Compound  Space group  Case  Functional  Fraction of hole scattering due to polar phonons in the pure crystal at room temperature [%]  Intrinsic hole–polar-phonon scattering rate at room temperature [per ps]  AMSET-predicted p-type electrical conductivity at a carrier density of 10¹⁹ cm⁻³ and T = 300 K [S/cm]  AMSET-predicted Seebeck coefficient α at nh = 10¹⁹ cm⁻³ and T = 300 K [μV/K]
KSrBiTeO6  P21  temperature: 300, bands: hse06, carriers: holes, doping: 19  AMSET (r2SCAN's bands fitted to HSE06's, with spin-orbit coupling)  92  146.9  18  377